{"formula": "nickel disilicide (NiSi₂)", "sg": "Fm3̄m, #225", "case": "Ag solute, element-rich limits at μi = μi(pure element) or where a vacancy formation energy reaches zero, other compounds neglected", "xc": "r²SCAN", "remark": "this method missed its lab check; this route is in doubt", "Q (V_Ni mechanism, equilibrium, Ni-rich, from the most stable site) [eV]": 7.58, "equilibrium activation energy for diffusion by the Si vacancy mechanism, relative to its most stable site (Ni-rich limit) [eV]": 1.52, "equilibrium activation energy for diffusion by the Ni vacancy mechanism, relative to its most stable site (Si-rich limit) [eV]": 6.73, "Q (V_Si mechanism, equilibrium, Si-rich, from the most stable site) [eV]": 1.69}
{"formula": "Ni₂Al₃", "sg": "P3̄m1, #164", "case": "Re solute, element-rich limits at μi = μi(pure element) or where a vacancy formation energy reaches zero, other compounds neglected", "xc": "r²SCAN", "remark": "this method missed its lab check", "Q (V_Ni mechanism, equilibrium, Ni-rich, from the most stable site) [eV]": 5.20, "equilibrium activation energy for diffusion by the Ni vacancy mechanism, relative to its most stable site (Al-rich limit) [eV]": 2.78}
{"formula": "NiSi", "sg": "Pnma", "case": "dissolved Os, rich limits set by the pure elements or spontaneous vacancies, ignoring other compounds", "xc": "PBEsol on r²SCAN geometries", "remark": "the same calculation in r2SCAN missed its lab check", "Q (V_Ni mechanism, equilibrium, Ni-rich, from the most stable site) [eV]": 5.02, "equilibrium activation energy for diffusion by the Ni vacancy mechanism, relative to its most stable site (Si-rich limit) [eV]": 3.84}
{"formula": "trinickel silicide (Ni₃Si)", "sg": "Pm3̄m, #221", "case": "Ag solute, element-rich limits at μi = μi(pure element) or where a vacancy formation energy reaches zero, other compounds neglected", "xc": "optB86b-vdW on r²SCAN geometries", "remark": "the same calculation in r2SCAN missed its lab check; this route is in doubt", "Q (V_Ni mechanism, equilibrium, Ni-rich, from the most stable site) [eV]": 2.69, "equilibrium activation energy for diffusion by the Ni vacancy mechanism, relative to its most stable site (Si-rich limit) [eV]": 1.77}